We ran r²SCAN+SOC on Hf2Cu2GeSiBiSb (I212121) (remark: doubtful: it includes the strain energy of another functional's geometry) and found that its enthalpy of mixing ΔH_mix from the P-4m2 end members Hf2Cu2GeSiSb2 and Hf2Cu2GeSiBi2 is 4.548 meV per atom. When SrGeF6 (P312) is calculated with SevenNet-l3i5+D3(BJ) (machine-learned potential), the cell volume per atom is 15.6 Å³ per atom.